Computed values

| compound | case | method | remark | result |
|---|---|---|---|---|
| reaction chd* → cyclo[CH2CHCHCHCHCH]* + H* on Ru(0001) precovered with 1.3 cod per nm² | 1.59 nm² cell, chd: 1,3-cyclohexadiene, cod: 1,5-cyclooctadiene | rev-vdW-DF2 | this method missed its lab check on clean surfaces' barriers; an adsorbed state may be short-lived; the top lies below the separated reactants or products | activation barrier from the adsorbed reactant -0.01 eV |
| *MoO₂Cl₂ → *MoO₂Cl + *Cl on Mo(321) predosed with aluminum to 5.4 atoms nm⁻² | periodic surface cell of 1.11 square nanometres | rev-vdW-DF2 | this method missed its lab check on clean surfaces' barriers; it may split as it lands | activation barrier from the adsorbed reactant 0.54 eV |
| loss of one H atom from adsorbed CH₂CHCH₂ to the Ir(100) surface, leaving CH₂CHCH* and H* | - | rev-vdW-DF2 | this method missed its lab check | activation barrier from the adsorbed reactant 0.31 eV |
| reaction Rh(CH3C(O)CHC(CH2)O)(acac)2* → Rh(acac)2* + CH3C(O)CHC(CH2)O* on Rh(111) precovered with 23.5 B per nm² | 1.57 nm² cell, acac: acetylacetonate | optB88-vdW//rev-vdW-DF2 | the same calculation in rev-vdW-DF2 missed its lab check on clean surfaces' barriers; the surface itself rearranges; the layer rearranges into a lower form than its reference; the layer has a lower arrangement that the search missed; counts from the reactant's rearranged layer; the search may have missed a lower arrangement of the layer | activation barrier from the adsorbed reactant 0.48 eV |
| the reaction CH3CH(CH3)NCHCHNC(CH2)CH3* → CH3C(CH2)NCHCHNC(CH3)CH3* + H* on Al-terminated NiAl(100) | - | rev-vdW-DF2 | this method missed its lab check | activation barrier from the adsorbed reactant 0.54 eV; energy of the transition state relative to the gas-phase reactant -4.48 eV |